Calculated properties

With r²SCAN+D3(BJ)+SOC, we obtain for Al4 Ge2 Rh1 Y1 (R-3m, no. 166) a calculated Eg of 0.00 eV.

With r²SCAN+D3(BJ)-ATM, we obtain for a neutral F monovacancy (V_F) in Cd1 F1 Ra1 Sb1 (P4/nmm, no. 129) (supercell size: 32 atoms) (remark: doubtful) a cell spin magnetic moment of 0.500 Bohr magnetons and a highest spin magnetic moment among all atomic sites of 0.012 Bohr magnetons.

Calculations on a neutral Sc-on-Bi antisite (Sc_Bi) in a sheet of Bi1 Sc1 Te3 (35-atom cell, chemical potentials of the pure elements) with N12 (remark: doubtful: it includes the strain energy of another functional's geometry) yield a defect formation enthalpy ΔHf of -2.11 eV.

Calculations on the (100) surface of Co2Pd2Ni5 (C2/m) (5.1 Å film) with GGA-PBEsol yield a DOS within ~0.2 eV of EF of 1.656 states/eV per atom, an electron spin polarization in an energy window around EF of -79.51 % and a highest spin magnetic moment among all atomic sites of 2.092 Bohr magnetons.